Calculated properties

* trigonal ScAgS$_2$ (P$\bar{3}$m1, #164), lattice parameters set to ScAgSe$_2$ values: HSE computed E$_g$ 2.4 eV
* tetragonal Ag$_2$Cu (I4/mcm, #140): HSE computed E$_g$ 0.0 eV
* tetragonal B$_5$N$_2$P$_2$As (I$\bar{4}$m2, #119), -1% strain applied along the [001] axis: HSE computed E$_g$ 1.0 eV
* rhombohedral Zn$_3$Ga$_2$O$_6$ (R3m, #160): HSE computed E$_g$ 2.8 eV
* orthorhombic sulfur (S) (Cmcm, #63), 8 GPa: HSE06+D3 computed E$_g$ 1.0 eV [experiment: S (orthorhombic, Fddd) at ambient pressure: band gap 2.6 eV]
* rhombohedral AgLi$_4$NBr$_2$ (R$\bar{3}$m, #166), lattice parameters set to NaLi$_4$NBr$_2$ values: HSE computed E$_g$ 1.5 eV
* triclinic Sn$_3$GeS$_8$ (P1, #1): rev-vdW-DF2 computed E$_g$ 1.1 eV
* orthorhombic YSc$_2$InN$_4$ (Cmmm, #65), biaxial ε$_∥$ = +1%, (001) plane: PBEsol+SOC computed E$_g$ 0.7 eV
* cubic MgHfIrAl (F$\bar{4}$3m, #216): HSE computed E$_g$ 1.5 eV
* trigonal Sn$_3$S$_2$Se$_4$ (P$\bar{3}$m1, #164): HSE12s computed E$_g$ 1.3 eV
* tetragonal TaRu$_2$In (P4/mmm, #123): PBEsol+DMFT computed E$_g$ 0.0 eV
* HfSSe (Pnma): HSE computed E$_g$ 1.6 eV